We ran HSE06 hybrid DFT on a H–C defect pair (H_i–C_Si) in 4H-silicon carbide (charge-state-specific ground-state geometry) (remark: not checked against measurements) and found that its relaxation volume (charge state +1, electron reservoir at the VBM) is -3.6 Å3, its charge-state +1 relaxation volume, Fermi level pinned to the conduction band edge is -3.3 Å3, its dΔE_f/dε for (001) in-plane biaxial strain (positive in tension), q = +1, εF = 0 at the VBM is -6 meV/%, its lowest slope of formation energy vs. tensile strain among defect orientations, uniaxial stress along [100], charge +1, Fermi level at the valence band maximum is -54 meV/% and its upper limit over orientations of the formation energy vs. tensile strain slope, uniaxial stress along [100], charge +1, Fermi energy at the valence band edge is 102 meV/%.
We ran TASK on r2SCAN geometries on heavily doped InAs (F-43m) with 3.12% substitution of As by S ([S] = 5.6×10²⁰ cm⁻³) (non-SOC calculation, ordered array of charge-neutral dopants, undoped r2SCAN+rVV10 cell parameters) (remark: not checked against measurements) and found that its M_rms·V_cell for dopant scattering of electrons (q = 0.90 Å⁻¹, states 1.27 eV from Ec) is 98 eV Å³.
When HfCl4 adsorbed on a full inhibitor layer of 1,2,4-triazole (bound by triazole + OH* → C2H2N3* + H2O; 3.4 per nm²) on amorphous SiO2 with 4.1 OH per nm² (1.45 nm² cell) is calculated with transition-state theory on r2SCAN+rVV10 (remark: not checked against measurements; one patch of a glass that a learned potential made; the slab has a lower form; with estimated vibrations), the Arrhenius activation energy for molecular desorption (250 °C) is 1.59 eV, the log10 of the attempt frequency for molecular desorption in s⁻¹ at 250 °C is 18.0, the log10 of the molecular desorption rate constant in s⁻¹ at 150 °C is -1.0, the log10 of the molecular desorption rate constant in s⁻¹ at 250 °C is 2.6 and the log10 of the molecular desorption rate constant in s⁻¹ at 350 °C is 5.1.
We ran r2SCAN meta-GGA on a freestanding 1.08-nm-thick (111)-oriented thin film of cubic RhSi (rhodium silicide) [P213, no. 198] (Rh-terminated upper face with the next Si layer 0.81 Å below the cut, dissimilar lower face, 16 atomic layers, I ∥ [10-1] at 300 K) (remark: not checked against measurements) and found that its width-normalized ballistic conductance is 2.92 G₀/nm, its ballistic electrical conductance divided by cross-section area is 0.209 ×10¹⁵ S/m², its ballistic conductance per area normalized to the bulk value is 2.13 and its electrical conductivity normalized to the bulk value for the same constant relaxation time is 0.999.
We ran r2SCAN+rVV10 on rescaled rev-vdW-DF2 geometries on N in place of one Rh atom 0.2 Å below the Al/Rh-terminated RhAl(110) surface (N relaxes off the site) (remark: the same calculation in rev-vdW-DF2 missed its lab check on pure metals; metastable, as the impurity lies lower away from the site) and found that its E_subst for N replacing Rh, with μ(N) = E(NH3, gas) − (3/2)E(H2, gas) and μ(Rh) = E(solid Rh) per atom is 3.23 eV and its energy of segregation from the corresponding site 4.3 Å deep to this site (negative if favorable) is -1.19 eV.
When an O atom (of a hydroxyl; neighbours Ga at 1.89 Å (which has 4 O), Zn at 2.03 Å (4 O); H at 0.984 Å; 0.98 Å from the defect) at interstitial H (charge +1; as a hydroxyl; nearest metals Ga at 2.3 Å, Ga at 2.4 Å, Zn at 2.6 Å, Zn at 2.6 Å and Ga at 2.9 Å) in amorphous InGaZnO4 (spectrum broadened by 1 eV, photon energies calibrated using the experimental ZnO peak) is calculated with r2SCAN with half a core hole (remark: such values missed their lab check; a learned potential made the glass), the leading-edge position of the O K-edge XAS at σ_abs = 0.25 Mb is 534.14 eV, the O K-edge XAS centroid (528–548 eV) is 540.19 eV, the energy position of peak 1 of 3 in the O K-edge X-ray absorption near-edge structure is 536.9 eV, the absorption peak position E_peak at the O K edge (peak 2 of 3) is 539.2 eV and the photon energy at the 3rd of 3 O K-edge absorption maxima is 546.4 eV.
We ran PBEsol on r2SCAN+rVV10 geometries on a freestanding ZrO2 membrane with (001) faces and 2 cation layers, derived from the polar oIII polymorph (Pca2_1) (polar c axis, 2 H2O adsorbed on each surface per 27 Å² cell, surfaces labeled by the as-cut polarization) (remark: not checked against measurements) and found that its bulk energy difference ΔE, parent phase minus monoclinic (P21/c) phase is 52.3 meV per cation.
We ran harmonic transition-state theory on optB88-vdW//rev-vdW-DF2 on the reaction Al(CH3)3* + TaCl5* → Al(CH3)3Cl* + TaCl4* on Al-terminated Al3Ta(110) (remark: the same calculation in rev-vdW-DF2 missed its lab check on barriers; the program warned about an electronic state; further bonds break past the saddle) and found that its log10 of the backward rate constant in site⁻¹ s⁻¹ at 300 °C and unit coverages is -0.7.
When wurtzite Al0.75Sc0.25N with 6.25% Mg on the cation sublattice compensated by V_N on 2.08% of N sites (fully relaxed, one Al33Sc12Mg3N47 SQS, uniform switching through the layered hexagonal (P6_3/mmc) structure) is calculated with r2SCAN+rVV10 (remark: not checked against measurements), the ferroelectric switching energy barrier is 90.4 meV per formula unit and the energy of the polarization-reversed state with respect to the starting state, for a fixed dopant arrangement is 9.1 meV per formula unit.
When the aqueous cleavage of the Si-O bond of Si(OH)3-OH by acetic acid (associative attack at 1 molar etchant, with 3 more water molecules included explicitly) is calculated with ωB97M-V/C-PCM//B3LYP-D4 (remark: this method missed its lab check), the Δ‡G at 25 °C (greatest increase from the reactants or any preceding local minimum) is 68.1 kJ mol⁻¹ and the log10 of the pseudo-first-order Eyring rate constant per bond in s⁻¹ at 25 °C and 1 mol/L etchant is 0.9.
When an In atom (neighbours O at 2.13, 2.14, 2.16, 2.19, 2.25 and 2.39 Å; nearest metal In at 2.98 Å; 5.56 Å from the defect) at an O vacancy holding one H (charge 0; as H on metal; the missing O was bonded to 1 In and 2 Zn; nearest metals Zn at 1.8 Å, Zn at 2.2 Å, Zn at 2.8 Å, In at 3.0 Å and Zn at 3.3 Å) in a-In–Ga–Zn–O with cation ratio In:Ga:Zn = 1:1:2 is calculated with LAK on r2SCAN geometries (remark: a learned potential made the glass; it may ionize in a larger cell; this form is never the stable one in HSE06), the s contribution to the local spin moment in the PAW sphere is 0.006 electrons, the p-orbital spin population in the atom's PAW sphere is 0.002 electrons and the d-projected spin population within the atomic PAW sphere is 0.001 electrons.
We ran r2SCAN-D4//ωB97X-D3(BJ) on the dissociation of gaseous (CF3CO)2O into CF3CO2 and CF3CO (parent molecule: trifluoroacetic anhydride) (remark: not checked against measurements) and found that its bond dissociation energy D_0 is 3.49 eV.
When the calcium–tin neutral-atom pair in isolation (energies in the center-of-mass system, classical scattering by the repulsive branch of the lowest state identified) is calculated with scalar-relativistic ωB97M-V (remark: not checked against measurements), the diffusion cross section at 100 eV is 4.71 Å², the diffusion cross section at 300 eV is 2.76 Å², the diffusion cross section at 1000 eV is 1.42 Å² and the diffusion cross section at 3000 eV is 0.708 Å².
When CCO adsorbed on Ir(211) is calculated with optB88-vdW//rev-vdW-DF2 (remark: the same calculation in rev-vdW-DF2 missed its lab check), the E_f [CH4(g)/H2O(g)/H2(g) reference] is 2.70 eV.
When an interstitial C atom (C_i) in AlN (aluminum nitride) (net spin moment: 1 μB for charge +1, 2 μB for charge 0) is calculated with r2SCAN + one-dimensional multiphonon theory with HSE06 coupling (remark: the spin is unsure; other routes probably dominate; such values missed their lab check badly, and real capture can be far faster), the direct nonradiative multiphonon electron capture cross section at T = 300 K, initial charge state +1 is 7.5e-21 cm².
When (dimethylamino)trimethylsilane adsorbed on Cu(100), with half a layer of Cl in fourfold hollows (c(2×2)) (1.01 nm² cell) is calculated with rev-vdW-DF2//r2SCAN+rVV10 (remark: not checked against measurements), the non-dissociative adsorption energy (negative if bound) is -0.55 eV.
When the etch step (*Si)CF3 → *SiF + CF2(g) (CF2 leaving; once the site has reacted with 2 F2; C in place of the reacting Si atom) on Si(100)-(2×1), with one F on each dimer atom (1.18 nm² cell) is calculated with rev-vdW-DF2//r2SCAN+rVV10 (remark: not checked against measurements; may include the relief of strain in an etched pit; other bonds change too), the reaction energy (to the adsorbed products, before desorption) is 0.92 eV.
We ran ωB97M-V/SMD//B3LYP-D4 with no outer waters on [ReO3(HO2)(H2O2)(H2O)]⁰(aq) (distorted octahedral, singlet, ligand bound by 1 O and 1 OH, protonated at O ×2 and coordinated O; ligand, in any protonation state: peroxide) and found that its HOMO eigenvalue is -10.563 eV, its orbital energy of the possibly diffuse LUMO is -0.637 eV, its solvation energy ΔE_solv in implicit solvent is -145.7 kJ mol⁻¹ and its net dipole moment is 10.27 D.
When [Cr(C2H4O7P2)(H2O)4]⁻ in aqueous solution (octahedral, quartet, ligand bound by 2 phosphoryl O, protonated at alcohol O; ligand, in any protonation state: 1-hydroxyethane-1,1-diphosphonate) is calculated with ωB97M-V/SMD//B3LYP-D4 with no outer waters, the HOMO eigenvalue is -9.490 eV, the orbital energy of the possibly diffuse LUMO is 0.557 eV, the solvation energy ΔE_solv in implicit solvent is -586.1 kJ mol⁻¹ and the dipole moment (origin at the center of mass) is 31.54 D.
When a vacancy–C defect pair (V_N–C_N) in beta-silicon nitride [P63/m, no. 176] (charge +1, spin 1/2, on the N site with 3 Si at a mean 1.74 Å and the N site with 3 Si at a mean 1.74 Å, about C1 symmetry, nucleus: C with 3 Si at 1.82 to 1.85 Å, part of the defect and with the most spin) is calculated with DD-PBE0 on HSE06 geometries (remark: this charge is never the stable one), the isotropic ¹³C hyperfine coupling constant is 64.6 MHz, the b(¹³C) (where A∥ = a + 2b) is 66.8 MHz and the integrated spin magnetization in the atom's Voronoi volume is 0.784 electrons.
When the reaction CH3* + H* → CH4(g) (recombinative desorption) at two neighbouring top atoms (Ga-CH3 and Ga-H) on In0.25Ga0.75N(0001) surface with spectator H adatoms away from the reaction site (0.75 ML H coverage, 1.11 nm² surface cell) is calculated with r2SCAN+rVV10 (remark: one random arrangement of the alloy), the TS distance between the C and H atoms that become bonded is 1.36 Å, the d(Ga–C) at the TS (bond cleaved) is 2.20 Å, the d(Ga–H) at the TS (bond cleaved) is 1.94 Å and the lower bound on the imaginary frequency of the transition state is 1145 cm-1.
When Sc on W's site in free-standing monolayer 2H-WSe2 is calculated with r2SCAN+rVV10 (remark: such values missed their lab check), the (-/2-) level relative to the valence band maximum is 1.64 eV, the (-/2-) level's depth below the conduction band minimum is 0.06 eV and the CTL (-1/-2) w.r.t. vacuum is -3.71 eV.
We ran detailed balance with unit sticking on rev-vdW-DF2 on adsorbed SiH4 on Ni(111) (remark: this method missed its lab check on binding energies; some starts fell apart, so it may be short-lived) and found that its log10 of the rate constant for desorption in s⁻¹ at 200 °C is -5.1, its log10 of the rate constant for desorption in s⁻¹ at 300 °C is -1.7 and its log10 of the rate constant for desorption in s⁻¹ at 400 °C is 0.7.
We ran ωB97M-V//ωB97X-D3(BJ) on gaseous BH2(iPr) (name: isopropylborane) and found that its contribution of carbon 2p atomic orbitals to the molecular orbital that loses an electron on vertical ionization is 48 %, its contribution of hydrogen 1s atomic orbitals to the molecular orbital that loses an electron on vertical ionization is 30 %, its contribution of boron 2p atomic orbitals to the molecular orbital that loses an electron on vertical ionization is 17 % and its root-mean-square radius of the orbital emptied on vertical ionisation is 1.7 Å.
When a Ga atom (bonded to 4 O; 3.85 Å from the defect) at an O vacancy holding one H (charge -1; as H on metal; the missing O was bonded to 4 Zn; nearest metals Zn at 1.5 Å, Zn at 1.7 Å, In at 2.1 Å, Zn at 2.7 Å and Zn at 3.3 Å) in a-In–Ga–Zn–O with cation ratio In:Ga:Zn = 1:1:4 is calculated with r2SCAN meta-GGA (remark: not checked against measurements; a learned potential made the glass; it may ionize in a larger cell; metals trap two of the electrons, and in HSE06 such forms are almost never as stable as charge +1; without the cell's charged background, about 0.2 eV higher per unit of positive charge; with the core hole its sign may differ), the initial-state Ga 1s core-level binding energy shift relative to the Ga average in the defect-free film is 0.12 eV and the defect-induced initial-state shift in the Ga 1s binding energy of the same atom is 0.05 eV.
When one impact of a neutral 25 eV Ar atom on Si0.5Ge0.5(100)-(2×1), with one Cl on each dimer atom (incident along the normal, on a line that passes 1.58 Å from Cl 1.9 Å above the top and 1.82 Å from Si 2.5 Å below the top, slab at 0 K, at the moment of the greatest force on the projectile) is calculated with r2SCAN meta-GGA (remark: not checked against measurements; one trajectory, not a mean), the system potential energy measured from that of the unperturbed target and the free projectile is 6.20 eV.
We ran r2SCAN with semicore states on an O atom (bonded to 4 In at 2.12 to 2.29 Å) in a-In–Ga–Zn–O with cation ratio In:Ga:Zn = 3:1:1 (sample 3, generated by quenching, no defect introduced) (remark: such values missed their lab check; a learned potential made the glass) and found that its oxygen-17 quadrupolar coupling C_Q is 2.89 MHz.
When the gas-phase reaction Hf(OEt)4 → Hf(OH)(OEt)3 + C2H4 is calculated with transition-state theory on ωB97M(2)//PBE0-D3(BJ) (remark: not checked against measurements), the log10(k∞/s⁻¹) at 200 °C is -17.4, the log10(k∞/s⁻¹) at 300 °C is -12.0 and the log10(k∞/s⁻¹) at 400 °C is -8.2.
We ran HSE06 hybrid DFT on Fe on Hf's site in HfZrO4 [Pc] (polar orthorhombic phase, Hf and Zr in alternate (001) planes, charge -1, spin 5/2, about C1 symmetry, nucleus: Hf with 7 O at 2.03 to 2.30 Å, 3.71 Å from the atom with the most spin) and found that its integrated spin magnetization in the atom's Voronoi volume is 0.004 electrons, its p-orbital spin population in the atom's PAW sphere is 0.001 electrons and its d-orbital spin population in the atom's PAW sphere is 0.003 electrons.
We ran B2GP-PLYP-D3(BJ)//ωB97X-D3(BJ) on the gas-phase dissociative electron attachment e⁻ + Co(C2Me2)(CO)(NO) → Co(C2Me2)(NO)⁻ + CO (C2Me2: 2-butyne) (remark: not checked against measurements) and found that its thermochemical reaction threshold ΔE(0 K) is 0.78 eV.
We ran binary-encounter-Bethe (BEB) theory on Hartree-Fock orbitals with an ωB97M-V threshold on gaseous AsOCl (name: chlorooxoarsenic) (remark: not checked against measurements) and found that its 100 eV total electron ionisation (EI) cross-section is 7.37 Å², its 200 eV total electron ionisation (EI) cross-section is 5.87 Å², its 500 eV total electron ionisation (EI) cross-section is 3.45 Å² and its 1000 eV total electron ionisation (EI) cross-section is 2.09 Å².
We ran HSE06-D3(BJ)//r2SCAN+rVV10 on AsH3 adsorbed on a-Si2N2O with mixed termination (1.7 NH2 + 3.4 OH + 3.4 NH per nm²) (simulation cell cross-section 1.18 nm²) (remark: not checked against measurements; one patch of a glass that a learned potential made; the slab has a lower form) and found that its non-dissociative adsorption energy (negative if bound) is -0.39 eV.